First-principles data

1. excess helium atom in a-Ta₃₆Si₁₄N₅₀, in one cell, at the most stable site, with nearby atoms N 2.28, N 2.34, N 2.46, Ta 2.74, Ta 3.01, Ta 3.28, Ta 3.39 Å away: DFT-r2SCAN (remark: a learned potential made the glass) He vib. freq. (lowest of 3, fixed host) 184 cm^-1, middle of the three He normal-mode frequencies in a rigid host 315 cm^-1, He vib. freq. (highest of 3, fixed host) 544 cm^-1
2. 4H-silicon carbide, pair made of a fluorine interstitial defect and scandium at the silicon position, 4H, q = 0, sites: C (4 Si at 1.89 Å) and Si (4 C at 1.88–1.89 Å): DFT-r2SCAN (remark: such values missed their lab check) initial-state C 1s core-level binding-energy shift relative to the perfect crystal (single atom 2.2 Å from the defect center, lower value of the 2 inequivalent sites at that distance) -1.12 eV, initial-state chemical shift of the carbon 1s binding energy, referenced to the perfect lattice, for the atom with the higher value of 2 distinct kinds lying 2.2 Å from the centre of the defect -1.05 eV, initial-state C 1s BE shift vs. pristine bulk (one atom, 2.3 Å from defect center) -1.01 eV, initial-state C 1s BE shift vs. pristine bulk (one atom, 2.4 Å from defect center) 1.78 eV, initial-state Si 2p BE shift vs. pristine bulk (one atom, 3.0 Å from defect center) -0.17 eV, initial-state C 1s BE shift vs. pristine bulk (one atom, 3.1 Å from defect center) 0.80 eV